Simulation summary

formula & space group & system & method & remark & density of states within about 0.2 eV of the Fermi level [states/eV per atom] \\
\hline
LaCu$_3$Ge$_2$ & P6$_3$/mmc & (10-10) facet, 3.5 Å film & DFT-r2SCAN & doubtful & 0.453 \\
MgHf$_2$C & R-3m & (11-20) facet, 9.8 Å film & DFT-HSE06 & - & 0.562 \\